First-principles data

We ran PET-OMat-S (machine-learned potential) on La3Ru8B6 (#69) (strained +1.8% in shear between [100] and [001]) and found that its strain energy is 1.115 meV/atom and its σ_shear is 1.362 GPa. When ordered Sn0.25Si0.25Ge0.5 (#156) (+1% (0001) biaxial strain) is calculated with PET-OMAD-S (machine-learned potential), the strain energy is 1.982 meV/atom and the average in-plane stress (σ_xx + σ_yy)/2 (tensile > 0) is 1.257 GPa. We ran GGA-PBE on wurtzite cuprous chloride (#186) (-3% (0001) biaxial strain) and found that its strain energy is 7.655 meV/atom and its average in-plane stress (σ_xx + σ_yy)/2 (tensile > 0) is -1.635 GPa. When Ti2N2O (#9) (-2.4% (001) biaxial strain) is calculated with GGA-PBE, the strain energy is 17.79 meV/atom and the average in-plane stress (σ_xx + σ_yy)/2 (tensile > 0) is -11.21 GPa. When InGaN2 (P3m1) (-2% uniaxial strain along [11-20]) is calculated with GFN1-xTB (tight binding), the strain energy is 1.987 meV/atom and the applied uniaxial stress (σ > 0 for tension) is -2.138 GPa. When SnGeSi10 (#8) (+2.4% (001) biaxial strain) is calculated with GGA-PBEsol, the strain energy is 14.03 meV/atom and the average in-plane stress (σ_xx + σ_yy)/2 (tensile > 0) is 4.285 GPa. We ran rigid-ion Morse (force field) on polar orthorhombic zirconium dioxide (-3% (001) biaxial strain) and found that its strain energy is 42.18 meV/atom and its average in-plane stress (σ_xx + σ_yy)/2 (tensile > 0) is -20.50 GPa. We ran MACE-MPA-0 (machine-learned potential) on BaPbTi2O6 (Amm2) (+0.8% uniaxial strain along [001]) and found that its strain energy is 0.279 meV/atom and its applied uniaxial stress (σ > 0 for tension) is 0.835 GPa. We ran GGA-PBE on Rb2Sn2O3 (#166) (+1% (0001) biaxial strain) and found that its strain energy is 1.153 meV/atom and its average in-plane stress (σ_xx + σ_yy)/2 (tensile > 0) is 0.885 GPa. We ran SevenNet-l3i5 (machine-learned potential) on ordered Cd0.5Zn0.5O (#156) (-0.75% (10-10) biaxial strain) and found that its strain energy is 0.700 meV/atom and its average in-plane stress (σ_xx + σ_yy)/2 (tensile > 0) is -1.013 GPa. When Na2TaNbO6 (#225) (-1% [110] uniaxial strain) is calculated with MACE-MPA-0 (machine-learned potential), the strain energy is 0.868 meV/atom and the applied uniaxial stress (σ > 0 for tension) is -2.168 GPa. We ran PET-OMat-S (machine-learned potential) on LuAgS2 (I41/amd) (-1.6% biaxial strain in the (100) plane) and found that its strain energy is 3.397 meV/atom and its average in-plane stress (σ_xx + σ_yy)/2 (tensile > 0) is -1.867 GPa. We ran SevenNet-l3i5 (machine-learned potential) on PbSi5Ge6 (#156) (+1% [0001] uniaxial strain) and found that its strain energy is 0.520 meV/atom and its applied uniaxial stress (σ > 0 for tension) is 0.719 GPa. When InPb4Te5 (#139) (-2% [100] uniaxial strain) is calculated with MACE-MPA-0 (machine-learned potential), the strain energy is 1.715 meV/atom and the applied uniaxial stress (σ > 0 for tension) is -0.791 GPa. When Ruddlesden–Popper Li2SrNb2O7 (#63) (+0.75% (001) biaxial strain) is calculated with GGA-PBE, the strain energy is 0.805 meV/atom and the average in-plane stress (σ_xx + σ_yy)/2 (tensile > 0) is 1.558 GPa. We ran PET-MAD-S 1.6 (machine-learned potential) on ordered Hf0.5Zr0.5N (#187) (-3% [0001] uniaxial strain) and found that its strain energy is 15.75 meV/atom and its applied uniaxial stress (σ > 0 for tension) is -14.40 GPa.